{"formula": "the gas-phase protolysis HfCl4 + CH3CH2OH → Hf(CH3CH2O)Cl3 + HCl", "xc": "ωB97M-V//ωB97X-D3(BJ)", "remark": "this method missed its lab check on activation energies", "enthalpy of the singlet transition state relative to the separated reactants at 298 K [kJ/mol]": -7.4}
{"formula": "amorphous gallium-zinc oxide (5:1 Ga:Zn)", "case": "O atom (bonded to 2 Ga; to 2 Ga and 1 Zn without the defect; 1.55 Å from the defect) at interstitial H (charge -1; as a hydroxyl; nearest metals Ga at 2.3 Å, Ga at 2.4 Å, Ga at 2.4 Å, Zn at 2.7 Å and Ga at 3.1 Å)", "xc": "HSE06 on r²SCAN geometries", "remark": "such values missed their lab check; a learned potential made the glass; metals trap two of the electrons; includes a lasting rearrangement of the glass", "C_Q(¹⁷O) [MHz]": 4.30}
{"formula": "cluster of 2 Re atoms on adsorbate-free tetragonal W2N(001) isostructural with β-Mo2N", "case": "lowest form found, including any reaction with the surface", "xc": "DFT (PBEsol)", "remark": "the same calculation in r2SCAN+rVV10 missed its lab check; it reacts with the surface, and a lower structure may well be missing; the surface is metastable, as it has a lower form", "Eb = [n E_adatom/slab − E_cluster/slab − (n − 1) E_slab]/n [eV]": 0.12, "formation energy per metal atom (reference: bulk metal) [eV]": 0.86, "average binding energy per atom of the supported cluster, free-atom reference (positive = bound) [eV]": 7.93}
{"formula": "F-covered Pt(111) surface", "case": "4.2 F atoms/nm²", "xc": "BEEF-vdW on rescaled rev-vdW-DF2 geometries", "remark": "the same calculation in rev-vdW-DF2 missed its lab check on pure metals", "reaction energy per F atom for HF(g) → F* + ½ H2(g), negative if exothermic [eV]": 0.76}
{"formula": "interstitial O in non-crystalline In-Zn oxide of metal ratio In:Zn = 2:1", "case": "mean over sites", "xc": "HSE06 (relaxed in HSE06)", "remark": "a learned potential made the glass; not checked against measurements, and a related check on crystals missed", "charge-state transition level (0/−1) under the CBM [eV]": 0.22}
{"formula": "fluorinated monoclinic ZrO2(001) surface with 7.5 bridging fluorine atoms per square nanometre", "case": "recoil ejection of Zr from the surface, kick along the outward normal to the Zr atom, which has 4 Zr-O and 2 Zr-F bonds to the surface and lies 1.14 Å below the highest atom, 1.07 nm² cell at 0 K", "xc": "r²SCAN+rVV10 on r²SCAN geometries", "remark": "not checked against measurements; the free atom's calculated spin isn't the real one's", "E_removal (neutral Zr to infinite separation, unrelaxed) [eV]": 24.74}
{"formula": "freestanding HfO2 membrane with (011) faces and 8 cation layers, derived from the antipolar orthorhombic Pbca polymorph", "case": "indexed on a 10.0 × 5.2 × 5.0 Å cell, with 6 H2O taken up on each face per 72 Å² cell", "xc": "one-shot HSE06 on r²SCAN+rVV10 orbitals and geometries", "remark": "not checked against measurements; some molecules are loosely bound and turn easily; sensitive to the arrangement of H", "ionisation energy minus that of the adsorbate-free film (taken from the bulk valence band edge, mean of both sides) [eV]": -0.84}
{"formula": "CuAu-I ordered In0.5Ga0.5As", "case": "sulfur-vacancy pair (SAs–VGa), In and Ga in alternate (001) planes (the real alloy is mostly random), charge -2, atom: As with 1 Ga at 2.43 Å and 2 In at 2.59 Å, 2.2 Å from the defect", "xc": "HSE06 ΔSCF on r²SCAN geometries", "remark": "such values missed their lab check; one k-point can split like atoms by about 0.3 eV", "As 3d binding energy shift with respect to the pristine bulk [eV]": -1.03}